First-principles data

Task: estimate the r2SCAN+rVV10 result for the band of the O-H stretch of hydrogen-bonded OH bonded to Si (2 modes per cell) at the reacting site before the step Hf-O-H* + InMe3 → Hf-O-InMe2* + CH4 (earlier: HfCl4 binds at O-H and loses Cl as HCl, then H2O replaces the grafted group's Cl with OH, releasing HCl (three times)) on SiO$_{2}$(101) (α-cristobalite, 4.9 single silanols/nm²) (1.6 nm² per periodic cell) (remark: not checked against measurements).
Answer: integrated IR absorption intensity per cell, polarised along the surface normal 440 km/mol